Computed values

Zr4Au4AlGa3 in P-43m, No. 215, uniaxial ε_[001] = +3%, ε⊥ = 0 by HSE06 → mean nearest-neighbour (NN) spacing 2.733 Å, shortest bond length from Zr to its first coordination sphere 2.733 Å, longest Zr–neighbour distance in the first coordination sphere 2.758 Å
TaSn2S6 in R-3, +1.5% shear strain between [11-20] and [0001] by r2SCAN+rVV10 → mean nearest-neighbour (NN) spacing 2.497 Å, shortest bond length from Ta to its first coordination sphere 2.469 Å, longest Ta–neighbour distance in the first coordination sphere 2.471 Å
HfZrO4 in I41/a, No. 88, (001) biaxial strain, ε∥ = +1%, ε⊥ = 0 by PBEsol → mean nearest-neighbour (NN) spacing 2.067 Å, shortest bond length from Hf to its first coordination sphere 2.063 Å, longest Hf–neighbour distance in the first coordination sphere 2.063 Å
Tl2BaPtO4 in I-4m2, No. 119, with the lattice vectors of K2BaPtO4 by r²SCAN → mean nearest-neighbour (NN) spacing 2.238 Å, average Tl-site bond length (first coordination sphere) 2.736 Å
Ca2ScTaO6 in P4/mmm, No. 123, with the lattice vectors of Sr2ScTaO6 by r²SCAN → mean nearest-neighbour (NN) spacing 2.128 Å, average Ca-site bond length (12 nearest neighbors) 2.887 Å
In3LaAs2 in P-3m1, on the lattice of Li3LaAs2 by r²SCAN → mean nearest-neighbour (NN) spacing 2.743 Å, average In-site bond length (first coordination sphere) 2.965 Å
Ga2CS in P-4m2, No. 115, with the lattice vectors of Al2CS by r²SCAN → mean nearest-neighbour (NN) spacing 2.070 Å, average Ga-site bond length (2 nearest neighbors) 1.980 Å
FeIr3 in Pm-3m, No. 221, (111) biaxial strain, ε∥ = +2.25%, ε⊥ = 0 by PBEsol → mean nearest-neighbour (NN) spacing 2.685 Å, shortest bond length from Fe to its first coordination sphere 2.685 Å, longest Fe–neighbour distance in the first coordination sphere 2.725 Å
Al3B2P5 in I-4m2, No. 119, with the lattice vectors of Al3B2As5 by HSE06 → mean nearest-neighbour (NN) spacing 2.286 Å, average P-site bond length (4 nearest neighbors) 2.311 Å
Cr3Fe in Cmcm, -2.4% biaxial strain in the (001) plane, other dimensions held by r²SCAN (remark: doubtful) → mean nearest-neighbour (NN) spacing 2.379 Å, shortest bond length from Fe to its first coordination sphere 2.378 Å, longest Fe–neighbour distance in the first coordination sphere 2.806 Å
GeSnSTe in R3m, No. 160, shear strain of +5.4% between the [11-20] and [0001] directions by HSE06 → mean nearest-neighbour (NN) spacing 2.757 Å, shortest bond length from S to its first coordination sphere 2.719 Å, longest S–neighbour distance in the first coordination sphere 3.391 Å
Mg3CdF8 in Cmmm, No. 65, (100) biaxial strain, ε∥ = +3%, ε⊥ = 0 by PBEsol → mean nearest-neighbour (NN) spacing 2.045 Å, shortest bond length from Mg to its first coordination sphere 1.990 Å, longest Mg–neighbour distance in the first coordination sphere 2.128 Å